First-principles data

With r2SCAN, we obtain for the (11-22) Y5Si3 surface (P6_3/mcm, no. 193) a surface energy of 1.2 J/m^2.
Calculations on the (110) surface of Er3AlC (Pm-3m) with r2SCAN yield a surface energy of 1.5 J/m^2.
Calculations on the (111) facet of auricupride (Cu3Au) with r2SCAN yield a surface energy of 1.3 J/m^2.
Calculations on the (110) MoPt2-type VPt2 surface with r2SCAN yield a surface energy of 2.1 J/m^2.
Calculations on the (101) LiNi4Zn8 surface (I4/mmm, no. 139) (no spin) with r2SCAN yield a surface energy of 1.5 J/m^2.
With r2SCAN, we obtain for the (110) Sc3Ga4 surface (Immm, no. 71) a surface energy of 1.2 J/m^2.
Calculations on the (011) KBaHg6 surface (Amm2, no. 38) with r2SCAN yield a surface energy of 0.3 J/m^2.
With r2SCAN, we obtain for the (111) La3AlGe surface (Fmmm, no. 69) a surface energy of 0.9 J/m^2.
Calculations on the (111) ThCuAs2 surface (P4/nmm, no. 129) with r2SCAN yield a surface energy of 1.0 J/m^2.
With r2SCAN, we obtain for the (010) Ti4N surface (Cmmm, no. 65) a surface energy of 2.2 J/m^2.
With r2SCAN, we obtain for the (101) TiMo7 surface (P4/mmm, no. 123) a surface energy of 3.2 J/m^2.
In the lab, ZnSe (F-43m) shows a surface energy of 0.6 J/m² ((110) face, fracture energy, fracture experiments). With r2SCAN, we obtain for the (100) ZnSe surface a surface energy of 0.6 J/m^2.
With r2SCAN+rVV10, we obtain for the (100) CuGe2As3 surface (Cc, no. 9) a surface energy of 0.9 J/m^2.
Calculations on the (101) Zn2SiO4 surface (I-42d, no. 122) with r2SCAN yield a surface energy of 1.1 J/m^2.
Calculations on the (321) surface of B2 CaCd (Pm-3m) with r2SCAN yield a surface energy of 0.8 J/m^2.
With r2SCAN, we obtain for the (111) surface of YSc3O6 (Ia-3) a surface energy of 1.1 J/m^2.